Computed values

## a-In–Ga–Zn–O with cation ratio In:Ga:Zn = 2:1:3, Ga atom (bonded to 5 O; to 4 O without the defect; 3.69 Å from the defect) at interstitial H (charge -1; as a hydroxyl; nearest metals Zn at 2.3 Å, In at 2.5 Å, Zn at 2.6 Å, In at 2.8 Å and In at 2.8 Å)
HSE06 on r2SCAN geometries results
remark: such values missed their lab check; a learned potential made the glass; it may ionize in a larger cell; metals trap two of the electrons, and in HSE06 such forms are almost never as stable as charge +1
nuclear quadrupole coupling constant C_Q of ⁷¹Ga: 14.2 MHz

## CHCC* dissociation into CH* and C2* on the Si/Ti-terminated Ti5Si3(0001) surface
r2SCAN+rVV10//rev-vdW-DF2 results
remark: not checked against measurements; run without spin, with rev-vdW-DF2's change with spin added; the program warned about an electronic state; an adsorbed atom has sunk below the surface
energy of reaction with all species adsorbed separately: -1.66 eV

## Ge(110), with one H on each top Ge atom, etch step (*Ge)(*GeH)GeF2 + HF(g) + HF(g) → (*Ge)GeF3 + *GeH2 + HF(g) (HF breaking the Ge-Ge chain bond, with a second HF as the proton's relay; once the site has reacted with 1 HF), 1.36 nm² cell
HSE06-D3(BJ)//r2SCAN+rVV10 results
remark: its k-points omit Γ, so the gap may be too wide
vacuum-referenced energy of the slab's lowest unoccupied state after reaction and desorption of any volatile product: -3.51 eV

## monoclinic HfO2 in P21/c, Si on Hf's site next to interstitial H, net spin 0 μB at charge +1 and 1 μB at charge 0
r2SCAN meta-GGA results
remark: one charge is never the lowest (negative U); such values missed their lab check
Franck–Condon shift dFC in charge state +1, from the geometry of charge state 0: 2.71 eV

## slab of GaN with SiO2-covered polar faces, O atom (bonded to 1 Si at 1.59 Å and 1 Ga at 1.81 Å with an angle of 125°; 4.3 Å from the defect's centre; 1.0 Å into the amorphous SiO2 from the interface at the Ga face (0001) of GaN) at an N vacancy with added O (charge -1; 1.4 Å into the GaN from the interface at the Ga face (0001) of GaN) in a stack
PBEsol ΔSCF on HSE06 geometries results
remark: atoms' shifts narrowly missed their lab check; one small model of the interface
EB(O 1s, with defect) − EB(O 1s, same atom without defect): -1.33 eV
O 1s core-level shift in the initial-state approximation, with respect to the same atom in the absence of the defect: -1.60 eV
contribution of final-state screening to the oxygen 1s XPS shift compared with the same atom without the defect: 0.27 eV

## amorphous Ga-Zn oxide (Ga:Zn = 2:1), Ga atom (bonded to 4 O; 2.67 Å from the defect) at interstitial H (charge -1; as a hydroxyl; nearest metals Zn at 2.2 Å, Zn at 2.5 Å, Ga at 2.5 Å, Ga at 2.7 Å and Ga at 2.7 Å)
r2SCAN meta-GGA results
remark: such values missed their lab check; a learned potential made the glass; the structure isn't a minimum in HSE06; metals trap two of the electrons; includes a lasting rearrangement of the glass
nuclear quadrupole coupling constant C_Q of ⁷¹Ga: 20.1 MHz
quadrupolar asymmetry: 0.13

## low-cristobalite SiO2(101) with 4.9 Si–CH3 per square nanometre, etch step (*O)3Si(CH3) + HF(g) + H2O(g) → (*O)3SiF + CH4(g) + H2O(g) (HF replacing CH3, with H2O as the proton's relay), 1.63 nm² cell
transition-state theory on HSE06-D3(BJ)//r2SCAN+rVV10 with a CCSD(T) cluster correction results
remark: r2SCAN+rVV10 missed its lab check on barriers
log10 of the elementary-step rate constant in s⁻¹ from the adsorbed state at T = 25 °C: -26.8
log10 of the elementary-step rate constant in s⁻¹ from the adsorbed state at T = 250 °C: -10.6
log10 of the elementary-step rate constant in s⁻¹ from the adsorbed state at T = 600 °C: -2.0

## the aqueous cleavage of the Si-O bond of Si(OSiH3)(OH)2-OH (a cluster model of SiO2) by HO2⁻ (keeping its O-O bond), 3 further explicit waters, etchant at 1 mol/L, associative path
DLPNO-CCSD(T)/CBS//B3LYP-D4 plus ωB97M-V/SMD solvation results
remark: this method missed its lab check; the change with temperature is unreliable
log10 of the per-bond transition state theory rate in s⁻¹ at 80 °C in 1 M etchant: 1.3

## HfZrO4 in Pc, vacancy of O next to interstitial H, on the O site with 2 Hf + 2 Zr neighbours at a mean 2.19 Å, net spin 0 μB at charge -1 and 1 μB at charge -2, in a metastable form at charge -2
r2SCAN meta-GGA results
remark: one charge would lose its carrier to a band; from an extrapolated curve; such values missed their lab check
Franck–Condon shift dFC in charge state -2, from the geometry of charge state -1: 0.54 eV
Huang–Rhys factor in charge state -2, starting from the geometry of charge state -1: 15

## one F atom replacing one O atom in amorphous In-Zn oxide (In:Zn atomic ratio 2:1), at an O site originally bonded to Zn at 1.89 Å, Zn at 1.98 Å, In at 2.15 Å, In at 2.18 Å
HSE06 (relaxed in HSE06) results
remark: a learned potential made the glass; not checked against measurements; one site in one model; one of its charges may have a lower form; includes a lasting rearrangement of the glass
transition level ε(+1/-1) measured down from the CBM: -1.31 eV

## the reactant complex of the gas-phase ligand exchange TiH3Cl + SiH4 → TiH4 + SiH3Cl, singlet
r2SCAN-D4//ωB97X-D3(BJ) results
remark: not checked against measurements
298 K enthalpy referenced to the isolated reactants: -41.2 kJ mol⁻¹

## clean Co(0001) surface, surface Co atom (bonded to 9 Co, and to Cl of the adsorbate; level with the adsorbate-free surface's top heavy atom; one of 3 alike) beside the adsorbed product of the step SiCl4 → SiCl3* + Cl*, coverage 1.19 per nm²
r2SCAN+rVV10 results
remark: the product may have lower forms
shortest Co–Co bond length: 2.41 Å
Co-Co bond length (max): 2.53 Å
surface–adsorbate Co–Cl bond length: 2.34 Å

## Nb at the coincidence interface of Rh(111) with Ta-terminated WC-type TaN(0001), one solute atom per 1.00 nm², matched at 16:13 surface cells, rotated by 13.9°, TaN strained by 1.5% and 1.5%
r2SCAN meta-GGA results
remark: this method missed its lab check; an idealized interface, with no sites tried inside the TaN; the host has moments that may be an artifact; the conductor would break within itself first
change in Griffith work of interfacial separation per solute atom (Rice-Wang, negative if embrittling), solute on the rhodium fracture surface: -0.49 eV
ΔW_sep (solute on the Rh fracture surface): -0.08 J/m^2

## polar Pca2_1 ZrO2(111) slab between the (0001) faces of two ruthenium electrodes shorted together, 6 cation planes thick, hcp Ru strained to fit the film, abrupt single-domain model, polarization counted from cubic fluorite, with 1/2 F added for each outermost cation at its top interface, polarized away from the top interface
LDA on r2SCAN+rVV10 geometries results
remark: not checked against measurements; includes any change in the interface's reconstruction
energy change from the stoichiometric interface (relative to F2 at 0 K, uncorrected): -3.24 eV per F added

## Pca2₁ ZrO2 with 6.25% Ba on cation sites, compensated by vacancies on 3.12% of O sites, clamped to the polar phase's (001) plane at 0% biaxial strain, in its own lowest orientation, one quasi-random Zr30Ba2O62 cell
HSE06 on r2SCAN+rVV10 geometries results
remark: not checked against measurements
total energy relative to the ferroelectric orthorhombic (Pca2_1) film: 0.0 meV per formula unit

## amorphous In-Ga-O with In:Ga = 1:1, Ga atom (bonded to 4 O; 3.67 Å from the defect) at interstitial H (charge +1; as a hydroxyl; nearest metals Ga at 2.3 Å, Ga at 2.5 Å, In at 2.7 Å, In at 2.8 Å and Ga at 3.3 Å)
r2SCAN meta-GGA results
remark: such values missed their lab check; a learned potential made the glass; includes a lasting rearrangement of the glass
nuclear quadrupole coupling constant C_Q of ⁷¹Ga: 21.0 MHz
quadrupolar asymmetry: 0.69

## a-In–Ga–Zn–O with cation ratio In:Ga:Zn = 1:1:2, Zn atom (bonded to 4 O; 3.62 Å from the defect) at an O vacancy (charge +2; the missing O was bonded to 2 Ga and 1 Zn; nearest metals Zn at 2.6 Å, Ga at 2.9 Å, Ga at 3.0 Å, Zn at 3.1 Å and Zn at 3.2 Å)
r2SCAN meta-GGA results
remark: such values missed their lab check; a learned potential made the glass; includes a lasting rearrangement of the glass
zinc-67 quadrupolar coupling C_Q: -8.7 MHz
quadrupolar asymmetry: 0.29

## cleavage of the Ta–O bond by H3PO4 in water for the TaO(OH)2-OTaO(OH)2 cluster model of Ta2O5, 1 further explicit water, etchant at 1 mol/L, a path on which the metal first binds the new group
ωB97M-V/C-PCM//B3LYP-D4 results
remark: this method missed its lab check; the change with temperature is unreliable; the metal has fewer neighbors than in many solids, so may react far more easily than its film; the metal may hold too few waters; ωB97M-V's barriers on metals are below measured ones; forms with a further bridge, which can be much lower, were left out
log10 of the per-bond transition state theory rate in s⁻¹ at 80 °C in 1 M etchant: 1.1
log10 of the per-bond transition state theory rate in s⁻¹ at 160 °C in 1 M etchant: 3.4

## non-crystalline HfO2 layer over a non-crystalline InGaZnO4 underlayer, added Sn atom (bonded to 6 O at 2.02 to 2.15 Å; 3.3 Å into the amorphous InGaZnO4 from the interface) at Sn on Ga's site (charge +1; 3.3 Å into the amorphous InGaZnO4 from the interface) in a stack
HSE06 hybrid DFT results
remark: one small model of the interface; includes a wider rearrangement of the stack
ground-state intrinsic atomic orbital (IAO) charge on the tin atom: 1.76 e

## gaseous C2H3F, name: fluoroethylene
G0W0@ωB97X-D3(BJ)//ωB97X-D3(BJ) results
negative of the energy of occupied level 1 relative to vacuum, counted from the highest, degenerate levels grouped: 10.6 eV
negative of the energy of occupied level 2 relative to vacuum, counted from the highest, degenerate levels grouped: 14.0 eV
negative of the energy of occupied level 3 relative to vacuum, counted from the highest, degenerate levels grouped: 14.9 eV
negative of the energy of occupied level 4 relative to vacuum, counted from the highest, degenerate levels grouped: 16.5 eV
negative of the energy of occupied level 5 relative to vacuum, counted from the highest, degenerate levels grouped: 17.0 eV
negative of the energy of occupied level 6 relative to vacuum, counted from the highest, degenerate levels grouped: 18.4 eV

## 4H-SiC in P63mc, Mg on Si's site next to Mg on Si's site, 4H polytype, charge +1, spin 5/2, on the hexagonal site of Si and the quasi-cubic site of Si, about Cs symmetry, nucleus: C with 3 Si at 1.84 to 1.85 Å and 1 Mg at 2.11 Å, 3.26 Å from the atom with the most spin
HSE06 hybrid DFT results
¹³C Fermi contact term a: 7.75 MHz
axial component b of the carbon-13 hyperfine tensor (A∥ = a + 2b): 5.80 MHz
N↑ − N↓ in the atom's Voronoi cell: 0.320 electrons
integrated s spin density inside the atomic PAW sphere: 0.011 electrons
integrated p spin density inside the atomic PAW sphere: 0.177 electrons

## a-In–Ga–Zn–O with cation ratio In:Ga:Zn = 2:3:1, In atom (neighbours O at 2.04, 2.09, 2.09 and 2.20 Å; H at 2.08 Å; nearest metal In at 3.16 Å; 2.08 Å from the defect) at an O vacancy holding one H (charge 0; as H on metal; the missing O was bonded to 3 In; nearest metals In at 2.0 Å, In at 2.1 Å, Ga at 2.4 Å, In at 2.6 Å and Ga at 3.1 Å)
HSE06 on r2SCAN geometries results
remark: a learned potential made the glass; it may ionize in a larger cell; this form is never the stable one in HSE06
local s spin magnetization inside the PAW sphere: 0.003 electrons
p component of the local spin magnetization in the PAW sphere: 0.002 electrons
atomic d spin population ρd within the PAW radius: 0.001 electrons

## the reaction HCOOH* → HCO* + OH* on Rh(211) precovered with 1.7 (EtCp) per nm², 1.78 nm² cell
harmonic transition-state theory on r2SCAN+rVV10//rev-vdW-DF2 results
remark: the same calculation in rev-vdW-DF2 missed its lab check on clean surfaces' barriers; any barrier to entering the layer is left out; the slab's lower magnetic state isn't used
log10 of the probability of reaction per impinging gas molecule at 300 °C, provided the layer does not block it: 0.0

## protonolysis reaction SnClF(g) + HF(g) → SnF2(g) + HCl(g)
ωB97X-D3(BJ) results
Sn–Cl bond distance (reacting bond, first reactant): 2.35 Å
Sn-Cl Mayer BO (reacting bond, reactant 1): 1.01
first reactant's Hirshfeld charge on tin: 0.57 e
length of the hydrogen–fluorine bond that reacts in the second reactant: 0.93 Å
H-F Mayer BO (reacting bond, reactant 2): 0.97